{"compound": "Al2Te5", "space_group": "C2/m", "method": "DFT-HSE06", "remark": "doubtful: it includes the strain energy of another functional's geometry", "energy of formation [eV per atom]": -0.07}
{"compound": "RbGeBiI6", "space_group": "P312", "method": "DFT-HSE06", "energy of formation [eV per atom]": -0.79}
{"compound": "2H-niobium disulfide", "system": "started as trigonal prismatic (2H)", "method": "MACE-MPA-0 (machine-learned potential)", "remark": "doubtful: it includes the strain energy of another functional's geometry", "energy of formation [eV per atom]": -1.01, "lab value": "NbS2 (phase not stated): formation enthalpy = -356 kJ/mol (298.15 K)"}
{"compound": "Os2As2TeSe", "space_group": "P-1", "method": "MS-B86bl", "remark": "doubtful: it includes the strain energy of another functional's geometry", "energy of formation [eV per atom]": -0.19}
{"compound": "Zr4Si2CN", "space_group": "P-3m1", "method": "DFT-PBEsol", "energy of formation [eV per atom]": -1.08}
{"compound": "CaLa2SiO6", "space_group": "R-3", "method": "rSCAN", "remark": "doubtful: it includes the strain energy of another functional's geometry", "energy of formation [eV per atom]": -3.47}
{"compound": "Cs2Hg2S3", "space_group": "C2/m", "method": "DFT-PBEsol", "energy of formation [eV per atom]": -0.67}
{"compound": "LaAlSe3", "space_group": "R-3c", "method": "DFT-r2SCAN", "energy of formation [eV per atom]": -1.54}
{"compound": "As2SnTeSe4", "space_group": "P1", "method": "DFT-PBEsol", "energy of formation [eV per atom]": -0.07}
{"compound": "BaHfP2", "space_group": "R-3m", "method": "DFT-HSE06", "energy of formation [eV per atom]": -1.28}
{"compound": "KSrBi", "space_group": "P4/nmm", "method": "PET-OMAD-S+D3(BJ) (machine-learned potential)", "energy of formation [eV per atom]": -0.67}
{"compound": "Na2MnI6", "space_group": "Fm-3m", "method": "DFT-PBEsol", "energy of formation [eV per atom]": -0.80}
{"compound": "VSn2Pt2S10", "space_group": "P-3m1", "method": "r2SCAN+D3(BJ)", "remark": "doubtful: it includes the strain energy of another functional's geometry", "energy of formation [eV per atom]": -0.61}
{"compound": "Ag2CoSnS4", "space_group": "I-4", "method": "optB88-vdW", "remark": "doubtful: it includes the strain energy of another functional's geometry", "energy of formation [eV per atom]": -0.34}
{"compound": "AgGaGeSe4", "space_group": "I-4", "method": "DFT-HSE06", "energy of formation [eV per atom]": -0.48}
{"compound": "Rb2HfClBr5", "space_group": "I4mm", "method": "PET-OMAD-S (machine-learned potential)", "energy of formation [eV per atom]": -1.81}